Computed values

HSE run on Co₃PtN (space group Pm-3m, #221), -2% (001) biaxial strain finished: net magnetic moment μ = 1.23 μ_B/atom
rVV10 run on TiSTe (space group P-6m2, #187), under 3 GPa pressure finished: net magnetic moment μ = 0.04 μ_B/atom